{"formula": "MgTiBr6", "sg": "R-3", "xc": "PBEsol+DMFT", "calculated energy gap [eV]": 1.48}
{"formula": "Ga2AlN2P", "sg": "P6_3mc, #186", "case": "uniaxial strain ∥ [1-100]: -3%", "xc": "r2SCAN+rVV10", "mean transverse normal strain [%]": 0.773}
{"formula": "La2YIn3S6", "sg": "C2/m", "case": "+2.25% biaxial strain in the (010) plane", "xc": "DFT (r2SCAN)", "average volume per atom [Å³/atom]": 28.8}
{"formula": "ZnFeIr2", "sg": "Fm-3m", "xc": "PBEsol+DMFT", "largest long-lived d-shell local moment in the paramagnetic state [μB]": 2.778, "largest equal-time local magnetic moment of any d shell [μB]": 2.956}
{"formula": "TiCoNi2", "sg": "P4/mmm", "case": "on the lattice of TiNi2Pd", "xc": "DFT (r2SCAN)", "calculated energy gap [eV]": 0.00}
{"formula": "La3Fe2O7", "sg": "I4/mmm, #139", "xc": "DFT-PBEsol", "density of states within about 0.4 eV of the Fermi energy [states/eV per atom]": 0.449, "near-EF spin polarization [%]": -59.06, "largest on-site spin moment [μB]": 2.237}
{"formula": "BaFeSeO6", "sg": "P312, #149", "xc": "DFT (r2SCAN)", "net magnetization [Bohr magnetons per atom]": 0.22}
{"formula": "ordered K0.5Li0.5Sn2Br5", "sg": "I422, #97", "xc": "MACE-MPA-0 (machine-learned potential)", "E_f [eV per atom]": -1.11}
{"formula": "V2PdAgS4", "sg": "P312, #149", "xc": "DFT (r2SCAN)", "E_f [eV per atom]": -0.82}
{"formula": "Y2NiGe3", "sg": "P6/mmm, #191", "case": "(11-20)-plane biaxial strain: +3%, cell clamped out of plane", "xc": "DFT (r2SCAN)", "density of states within about 0.4 eV of the Fermi energy [states/eV per atom]": 0.369, "strain energy [meV/atom]": 22.30, "half-trace of the in-plane stress tensor (compression negative) [GPa]": 5.863}
{"formula": "Ru3Ni2Cu", "sg": "P4mm, #99", "case": "-1.5% (001) biaxial strain", "xc": "DFT-PBEsol", "density of states within about 0.2 eV of the Fermi energy [states/eV per atom]": 1.200, "strain energy [meV/atom]": 5.204, "half-trace of the in-plane stress tensor (compression negative) [GPa]": -4.738}
{"formula": "ordered PbHgS1.5Te0.5", "sg": "Pmmm, #47", "xc": "DFT (LDA)", "density of states within about 0.2 eV of the Fermi energy [states/eV per atom]": 0.278}
{"formula": "Fe7Mn", "sg": "Cmmm, #65", "xc": "MACE-MPA-0 (machine-learned potential)", "lowest optical-branch frequency at the BZ center (negative for an imaginary mode) [cm⁻¹]": 54.99}
{"formula": "ordered Ga2Si1.5Ge0.5O7", "sg": "R-3m, #166", "xc": "DFT (r2SCAN)", "electron effective mass [m_0]": 0.29}
{"formula": "InGa3Al3As7", "sg": "R3m, #160", "case": "-0.75% (0001) biaxial strain", "xc": "DFT (r2SCAN)", "direction-averaged hole mass mh (harmonic mean) [m_0]": 0.250, "strain energy [meV/atom]": 1.351, "half-trace of the in-plane stress tensor (compression negative) [GPa]": -1.239}
{"formula": "CsNa2SbSe4", "sg": "I-42m", "xc": "SCAN+rVV10", "calculated direct band gap [eV]": 1.837}